DFT results

Formula & Symmetry & Method & Result \\
\hline
CSi2 & Cm & GGA-PBEsol & volume 13.0 Å³ per atom \\
AsMn2Sb & No. 187 & r²SCAN & magnetic moment 1.61 μB per atom \\